Calculated properties

- ScTaSn in P4/nmm: r2SCAN reflectance dip wavelength 550 nm, dip reflectance 49 %
- YCu2Ga in P63/mmc: r2SCAN reflectance dip wavelength 680 nm, dip reflectance 33 %
- LaIn3Te4 (lanthanum indium telluride) in R-3m, no. 166: r2SCAN+rVV10 reflectance dip wavelength 720 nm, dip reflectance 32 %
- intermetallic YRh2In in P4/mmm, no. 123: r2SCAN reflectance dip wavelength 400 nm, dip reflectance 37 %
- intermetallic BaSr2Al5 in P63/mmc, no. 194: r2SCAN reflectance dip wavelength 390 nm, dip reflectance 49 %
- intermetallic Sc3NiZn8 in R3m, no. 160: r2SCAN reflectance dip wavelength 500 nm, dip reflectance 52 %
- SrPt2Al5 in Immm: r2SCAN reflectance dip wavelength 550 nm, dip reflectance 50 %
- MnHfN2 (manganese hafnium nitride) in I41/amd, no. 141: r2SCAN reflectance dip wavelength 700 nm, dip reflectance 15 %
- intermetallic Zr3RhAu2Al3 in P-62m, no. 189: r2SCAN reflectance dip wavelength 400 nm, dip reflectance 39 %
- Y3MgRh4 in R-3m: r2SCAN reflectance dip wavelength 400 nm, dip reflectance 36 %
- Zr3Pt5 in P4/mmm: r2SCAN reflectance dip wavelength 700 nm, dip reflectance 37 %
- Nb2ZnC (niobium zinc carbide) in P63/mmc, no. 194: r2SCAN reflectance dip wavelength 440 nm, dip reflectance 44 %
- intermetallic Sc6CrGa2 in P-62m, no. 189: r2SCAN reflectance dip wavelength 450 nm, dip reflectance 39 %
- SrAg6P2 in P4/mmm: r2SCAN reflectance dip wavelength 650 nm, dip reflectance 39 %
- Sr2Ni3Ge5 (strontium nickel germanide) in Ibam, no. 72: r2SCAN reflectance dip wavelength 440 nm, dip reflectance 39 %
- NaCd4As3 (sodium cadmium arsenide) in R-3m, no. 166: r2SCAN reflectance dip wavelength 530 nm, dip reflectance 35 %